Within r2SCAN, a (001)-oriented surface of GaSc5S4 in I4/m is found to have a vacuum work function of 3.22 eV.

SrO2 in Immm was studied in HSE06, where its theoretical VBM–CBM gap equals 4.21 eV.

Within r²SCAN+U, MnMgTeO6 in P312 is found to have a net magnetization of 0.00 Bohr magnetons per atom.

VNb3B8 in P6/mmm was studied in r2SCAN, where its net magnetization equals 0.00 Bohr magnetons per atom.

Ga4CdP4S in R3m was studied in DD-r²SCANH with spin-orbit coupling, where its theoretical VBM–CBM gap equals 2.47 eV.

Within r2SCAN, VTi3Si4 in Pm is found to have an atomic volume of 14.3 Å3/atom.

cobalt monotelluride in P63/mmc was studied in r2SCAN, where its atomic volume equals 18.7 Å3/atom.

LiInSb4 in Pnma (temperature: 600, bands: hse06, carriers: electrons, doping: 19) was studied in phonons at Γ and the response to a field (r²SCAN), where its AMSET input static dielectric constant ε0 equals 17.5 and its effective POP energy equals 19 meV.